{"compound": "monoclinic HfO2(-111) fluorinated to 18.3 F atoms/nm²", "system": "surface Hf atom (bonded to 3 O and 4 F, and to S of the adsorbate; 2.1 Å below the adsorbate-free surface's top heavy atom) beside intact adsorbed EtSH, coverage 0.76 per nm²", "method": "PBEsol ΔSCF on r2SCAN+rVV10 geometries", "remark": "its lab check passed, but had no case like this; the surface is metastable, as it has a lower form; a bond of the surface opens; less sure for a transition metal in a compound", "Hf 4f7/2 chemical shift referenced to the substrate's own Hf 4f7/2 line [eV]": 0.81}